* SiH$_3$Cl* → SiH$_2$Cl* + H* over Si-terminated tetragonal MoSi$_2$(112) in the presence of 9.7 CO per nm², lateral cell area: 1.24 nm²: harmonic transition-state theory on RPBE//rev-vdW-DF2 (remark: the layer has a lower arrangement that the search missed; the surface itself rearranges; counts from the reactant's rearranged layer; the top may be too high, as its layer is in a higher form than the reactant's; may include a further rebuilding of the surface) log10 of the reactive sticking probability at 300 °C, assuming no blocking by the layer -25.6
* the reaction CH3OH* → CH3O* + H* on Mo(321) precovered with 1.2 C6H6 per nm², 1.67 nm² cell: harmonic transition-state theory on RPBE//rev-vdW-DF2 (remark: any barrier to entering the layer is left out) log10 of the reactive sticking probability at 300 °C, assuming no blocking by the layer -3.1
* the reaction TaI5* → TaI4* + I* on Al-terminated Al3Ta(110) precovered with 17.2 H per nm², 1.4 nm² cell: harmonic transition-state theory on RPBE//rev-vdW-DF2 (remark: the surface itself rearranges; the search may have missed a lower arrangement of the layer; may include a further rebuilding of the surface; any barrier to entering the layer is left out; may be too fast, as any rise to the separated fragments isn't counted) log10 of the reactive sticking probability at 300 °C, assuming no blocking by the layer -4.6
* reaction Ti(N(CH3)2)2Cl2* → Ti(CH3NCH2)(N(CH3)2)Cl2* + H* on Al-terminated γ-TiAl(110) precovered with 6.6 H per nm², lateral cell area: 1.37 nm²: harmonic transition-state theory on r²SCAN+rVV10//rev-vdW-DF2 (remark: the same calculation in rev-vdW-DF2 missed its lab check on clean surfaces' barriers; the layer has a lower arrangement that the search missed; the energy of spin polarization is rev-vdW-DF2's; counts from the reactant's rearranged layer; the top may be too high, as its layer is in a higher form than the reactant's; the slab's lower magnetic state isn't used; may be too fast, as any rise to the separated fragments isn't counted) log10 of the reactive sticking probability at 300 °C, assuming no blocking by the layer 0.0
* the reaction RuCl4* → RuCl3* + Cl* on Ru/Si-terminated CsCl-type RuSi(110) precovered with 4.1 I per nm², 0.97 nm² cell: harmonic transition-state theory on RPBE//rev-vdW-DF2 (remark: the saddle has no imaginary mode on a rigid slab; the layer rearranges into a higher form than its reference, and a lower one may exist; may be too fast, as any rise to the separated fragments isn't counted) log10 of the reactive sticking probability at 300 °C, assuming no blocking by the layer -8.4
* dissociation of adsorbed CH$_3$CH(CH$_3$)OH into adsorbed CH$_3$C(CH$_3$)OH and H on the Ru(0001) surface precovered with 1.9 MeCp ligands per nm², lateral cell area: 1.59 nm²: harmonic transition-state theory on rev-vdW-DF2 (remark: this method missed its lab check on clean surfaces' barriers; any barrier to entering the layer is left out; may be too fast, as any rise to the separated fragments isn't counted) log10 of the reactive sticking probability at 300 °C, assuming no blocking by the layer -4.6
* reaction Ru(tmm)(CO)3* → Ru(tmm)(CO)2* + CO* on Al-terminated RuAl(100) precovered with 3.1 CH3CH(CH2)CH3 per nm², 1.61 nm² cell, tmm: trimethylenemethane: harmonic transition-state theory on optB88-vdW//rev-vdW-DF2 (remark: the same calculation in rev-vdW-DF2 missed its lab check on clean surfaces' barriers; any barrier to entering the layer is left out; may be too fast, as any rise to the separated fragments isn't counted) log10 of the reactive sticking probability at 300 °C, assuming no blocking by the layer -0.5
* the reaction Co(CH2CHCH2)(CO)3* → Co(CH2CHCH2)(CO)2* + CO* on Si-terminated CoSi2(111) precovered with 2.7 N(CH3)2 per nm², 1.49 nm² cell: harmonic transition-state theory on rev-vdW-DF2 (remark: this method missed its lab check on clean surfaces' barriers; the path may rise further; any barrier to entering the layer is left out; only an estimate, as no saddle converged; may be too fast, as any rise to the separated fragments isn't counted) log10 of the reactive sticking probability at 300 °C, assuming no blocking by the layer -3.5
* the reaction Ir(Me-amd)(CO)2* → Ir(CO)2* + Me-amd* on Ir(111) precovered with 7.4 Si per nm², 1.61 nm² cell, Me-amd: N,N'-dimethylacetamidinate: harmonic transition-state theory on rev-vdW-DF2 (remark: this method missed its lab check on clean surfaces' barriers; the barrier may be far too high, as the path may not begin at the reactant's lowest pose; the path may rise further; only an estimate, as no saddle converged; may be too fast, as any rise to the separated fragments isn't counted) log10 of the reaction probability per gas-surface collision at 300 °C 0.0
* the reaction Co(CH2CHCH2)(CO)3* → Co(CO)3* + CH2CHCH2* on Co/Si-terminated CoSi(100) precovered with 2.6 CH2CHCH2 per nm², 1.56 nm² cell: harmonic transition-state theory on RPBE//rev-vdW-DF2 (remark: any barrier to entering the layer is left out; may be too fast, as any rise to the separated fragments isn't counted) log10 of the reactive sticking probability at 300 °C, assuming no blocking by the layer -26.9
* bond scission step AlI$_3$* → AlI$_2$* + I* on the Al/Ni-terminated (110) facet of NiAl at an initial coverage of 7.5 Cl* per nm², lateral cell area: 0.94 nm²: harmonic transition-state theory on r²SCAN+rVV10//rev-vdW-DF2 (remark: the same calculation in rev-vdW-DF2 missed its lab check on clean surfaces' barriers; the saddle has no imaginary mode on a rigid slab; any barrier to entering the layer is left out; may be too fast, as any rise to the separated fragments isn't counted) log10 of the reactive sticking probability at 300 °C, assuming no blocking by the layer 0.0
* CH$_3$CH$_2$OH(ad) → CH$_2$CH$_2$OH(ad) + H(ad) on Cp/Rh(111) (Cp precoverage 1.9 × 10¹⁴ cm⁻²), lateral cell area: 1.57 nm²: harmonic transition-state theory on optB88-vdW//rev-vdW-DF2 (remark: the same calculation in rev-vdW-DF2 missed its lab check on clean surfaces' barriers; any barrier to entering the layer is left out) log10 of the reactive sticking probability at 300 °C, assuming no blocking by the layer -4.4
* RhCl(CO)$_2$* → Rh(CO)$_2$* + Cl* step on a RhSi(011) surface (MnP type, b < a < c) terminated by Si and precovered with 12.6 Si atoms per nm², lateral cell area: 1.58 nm²: harmonic transition-state theory on optB88-vdW//rev-vdW-DF2 (remark: the same calculation in rev-vdW-DF2 missed its lab check on clean surfaces' barriers; the saddle has no imaginary mode on a rigid slab; the search may have missed a lower arrangement of the layer; the saddle is mainly another motion than the bond's breaking; may be too fast, as any rise to the separated fragments isn't counted) log10 of the reaction probability per gas-surface collision at 300 °C 0.0
* reaction Ni(CH2CHCH2)(Cp)* → Ni(cyclo[CCHCHCHCH])(CH2CHCH2)* + H* on Ni-terminated δ-Ni2Si(100) (axes b < a < c) precovered with 7.6 H per nm², lateral cell area: 1.05 nm²: harmonic transition-state theory on RPBE//rev-vdW-DF2 (remark: the layer rearranges into a higher form than its reference, and a lower one may exist; DFT didn't follow the whole path; may be too fast, as any rise to the separated fragments isn't counted) log10 of the reactive sticking probability at 300 °C, assuming no blocking by the layer -18.6
* reaction Sc(Me-amd)3* → Sc(Me-amd)2* + Me-amd* on Al/Sc-terminated Al3Sc(111) precovered with 3.4 C2H5 per nm², 2.03 nm² cell, Me-amd: N,N'-dimethylacetamidinate: harmonic transition-state theory on RPBE//rev-vdW-DF2 (remark: the saddle has no imaginary mode on a rigid slab; may be too fast, as any rise to the separated fragments isn't counted) log10 of the reactive sticking probability at 300 °C, assuming no blocking by the layer -40.9
* the reaction Si3H8* → SiH3SiH2* + SiH3* on Si-terminated NbSi2(10-12) precovered with 5.2 I per nm², 1.53 nm² cell: harmonic transition-state theory on optB88-vdW//rev-vdW-DF2 (remark: the same calculation in rev-vdW-DF2 missed its lab check on clean surfaces' barriers; DFT didn't follow the whole path) log10 of the reactive sticking probability at 300 °C, assuming no blocking by the layer -8.5
* the reaction SiH2Cl2* → SiH2Cl* + Cl* on Si-terminated IrSi(011) (axes b < a < c) precovered with 5.1 F per nm², 1.57 nm² cell: harmonic transition-state theory on RPBE//rev-vdW-DF2 (remark: any barrier to entering the layer is left out; only an estimate, as no saddle converged) log10 of the reactive sticking probability at 300 °C, assuming no blocking by the layer -15.5
* SiH$_3$Cl* → SiH$_3$* + Cl* on Br-precovered, Si-terminated tetragonal WSi$_2$(112) (6.4 Br/nm²), lateral cell area: 1.24 nm²: harmonic transition-state theory on rev-vdW-DF2 (remark: this method missed its lab check on clean surfaces' barriers; the layer has a lower arrangement that the search missed; the surface itself rearranges; the layer rearranges into a higher form than its reference, and a lower one may exist) log10 of the reactive sticking probability at 300 °C, assuming no blocking by the layer -16.2
* Si$_3$H$_8$* → SiH$_3$SiH$_2$SiH$_2$* + H* step on Si-terminated TaSi$_2$(10$\bar{1}$2) at a N(CH$_3$)$_2$ precoverage of 3.9 nm⁻², lateral cell area: 1.53 nm²: harmonic transition-state theory on optB88-vdW//rev-vdW-DF2 (remark: the same calculation in rev-vdW-DF2 missed its lab check on clean surfaces' barriers; the surface itself rearranges; the layer rearranges into a higher form than its reference, and a lower one may exist; any barrier to entering the layer is left out) log10 of the reactive sticking probability at 300 °C, assuming no blocking by the layer -8.9
* the reaction HBr* → Br* + H* on Al-terminated Al3Ti(110) precovered with 8.6 Br per nm², 1.4 nm² cell: harmonic transition-state theory on optB88-vdW//rev-vdW-DF2 (remark: the same calculation in rev-vdW-DF2 missed its lab check on clean surfaces' barriers; the layer has a lower arrangement that the search missed; the surface itself rearranges; counts from the reactant's rearranged layer; may include a further rebuilding of the surface) log10 of the reactive sticking probability at 300 °C, assuming no blocking by the layer -9.2
* bond scission step SiH$_3$N(CH$_3$)$_2$* → SiH$_2$N(CH$_3$)$_2$* + H* on the Ni/Si-terminated (111) facet of NiSi at an initial coverage of 6.9 Cl* per nm², lateral cell area: 1.16 nm²: harmonic transition-state theory on RPBE//rev-vdW-DF2 (remark: the surface itself rearranges; the layer rearranges into a higher form than its reference, and a lower one may exist; may be too fast, as any rise to the separated fragments isn't counted) log10 of the reactive sticking probability at 300 °C, assuming no blocking by the layer -21.1